DFT results

r2SCAN predicts that RuRh2 [I4/mmm] has an interband ε2 (0.5 eV) of 216, an interband ε2 (0.75 eV) of 147, an interband ε2 (1 eV) of 90, an interband ε2 (1.25 eV) of 66, an interband ε2 (1.5 eV) of 51 and an interband ε2 (2 eV) of 39.